{"formula": "Au8Sn2Ge (gold tin germanide)", "sg": "#12", "xc": "r2SCAN", "spectral width of the hyperbolic regime [eV]": 0.00, "average interband contribution to Im(ε) in the 800–2500 nm range": 60}
{"formula": "Ca2Rh4InSb3 (calcium rhodium indium antimonide)", "sg": "#115", "xc": "r2SCAN", "DOS-weighted average of E − E_F over occupied Sb 5s states [eV]": -10.28, "n(Sb 5p) per atom summed over filled states": 3.5, "DOS-weighted average of E − E_F over occupied Sb 5p states [eV]": -3.88}
{"formula": "intermetallic LaAuAl4", "sg": "#63", "xc": "r2SCAN", "n(Al 3p) per atom summed over filled states": 2.1, "DOS-weighted average of E − E_F over occupied Al 3p states [eV]": -3.53}
{"formula": "ordered Mg0.5Cd0.5S", "sg": "#8", "xc": "r2SCAN", "average Bader charge of Mg [e]": 1.68, "average Bader charge of Cd [e]": 0.93, "average Bader charge of S [e]": -1.31}
{"formula": "La3CuO", "sg": "Pnma", "xc": "r2SCAN", "CIELAB lightness L*": 84, "CIELAB red-green coordinate a*": -4, "yellowness (b*)": 13, "CIE 1976 a,b chroma": 13}
{"formula": "CaPd3F9 (calcium palladium fluoride)", "sg": "#9", "xc": "r2SCAN", "average Bader charge of Ca [e]": 1.70, "average Bader charge of Pd [e]": 1.38, "average Bader charge of F [e]": -0.65}
{"formula": "NaAm3I8", "sg": "R-3m", "xc": "r2SCAN+rVV10", "density of states at the Fermi level [per eV per atom]": 0.79}
{"formula": "NiSnTeO6", "sg": "#163", "xc": "r2SCAN+U", "dE_g/dP [meV/GPa]": 24.5, "theoretical volume deformation potential of the band gap a_V [eV]": -3.32, "theoretical direct band gap deformation potential ∂E_g,dir/∂ln V [eV]": -4.63, "log-log slope of magnetic moment versus volume": -0.01, "bulk modulus B [GPa]": 136}
{"formula": "RbGaO2 (rubidium gallium oxide)", "sg": "#61", "xc": "r2SCAN", "n(O 2p) per atom summed over filled states": 5.1, "centroid of the occupied O 2p PDOS (E_VBM = 0) [eV]": -1.30}
{"formula": "intermetallic Mg3Au2", "sg": "#164", "xc": "r2SCAN", "average volume of magnesium atoms by Bader partitioning [Å^3]": 6.9, "average volume of gold atoms by Bader partitioning [Å^3]": 39.6}
{"formula": "Ru-1212 (Sr2EuCu2RuO8)", "sg": "#123", "xc": "r2SCAN", "log-log slope of magnetic moment versus volume": 0.13, "bulk modulus B [GPa]": 141}
{"formula": "La4GeAs2Te", "sg": "P2/m", "xc": "r2SCAN+rVV10", "DOS-weighted average of E − E_F over occupied Te 5s states [eV]": -11.49, "n(Te 5p) per atom summed over filled states": 4.4, "DOS-weighted average of E − E_F over occupied Te 5p states [eV]": -3.24}
{"formula": "Dy2OSeF2", "sg": "#176", "xc": "r2SCAN", "compression modulus [GPa]": 101}
{"formula": "Rb3CaGe2Cl9", "sg": "#164", "xc": "r2SCAN+rVV10", "CBM effective mass [m_0]": 0.67}
{"formula": "C10H5ClO3", "sg": "#2", "xc": "r2SCAN+rVV10", "hole effective mass at 11° from [111] [m_0]": 9.1, "hole effective mass at 21° from [11−1] [m_0]": 24}
{"formula": "Na3Cu2IrO6", "sg": "C2/m", "case": "193Ir Mössbauer spectrum", "xc": "r2SCAN", "isomeric shift of iridium referred to Ir metal [mm/s]": -0.14}
{"formula": "Mn5CrO8 (manganese chromium oxide)", "sg": "#12", "xc": "r2SCAN+U", "ratio of bulk modulus to shear modulus": 3.04, "longitudinal wave velocity [km s⁻¹]": 6.90, "transverse sound velocity [km s⁻¹]": 3.30, "Debye-averaged speed of sound [km s⁻¹]": 3.71, "θ_D [K]": 495, "amorphous limit of the lattice thermal conductivity [W/mK]": 1.5}
{"formula": "Li6NBr3", "sg": "Ibca", "xc": "r2SCAN", "a-axis hole effective mass [m_0]": 18, "hole mass along the b-axis [m_0]": 19}
{"formula": "CeAu2In", "sg": "Fm-3m", "xc": "r2SCAN", "remark": "One compound that might be among its lowest competing phases, Ce2Au3In5 (space group Pnma, with 80 atoms in its primitive cell), went uncalculated, so the energy above the hull may be too low", "energy above the ground-state hull [meV/atom]": 1}
{"formula": "intermetallic YbAuSn", "sg": "#44", "xc": "r2SCAN", "density of states at the Fermi level [per eV per atom]": 0.64}
{"formula": "Cs2AgNp3S8", "sg": "P1", "xc": "r2SCAN+rVV10", "average Bader charge of Cs [e]": 0.84, "average Bader charge of Ag [e]": 0.49, "average Bader charge of Np [e]": 2.03, "average Bader charge of S [e]": -1.03}
{"formula": "Ni8Si2B", "sg": "C2/m", "xc": "r2SCAN", "real part of the dielectric function at 633 nm": -3.8, "ε_2 at 633 nm": 19}
{"formula": "MgZrAu2", "sg": "P4/mmm", "xc": "r2SCAN", "EFG tensor eigenvalue V_zz for Mg [×10²¹ V/m²]": 0.28, "EFG asymmetry parameter η at the Mg site": 0.00, "Mg quadrupolar coupling magnitude [MHz]": 1.34, "frequency of the uppermost Mg NQR line [MHz]": 0.402, "EFG tensor eigenvalue V_zz for Zr [×10²¹ V/m²]": 1.29, "EFG asymmetry parameter η at the Zr site": 0.00}
{"formula": "Sc7Te (scandium telluride)", "sg": "#63", "xc": "r2SCAN", "average Bader charge of Sc [e]": 0.33, "average Bader charge of Te [e]": -1.88}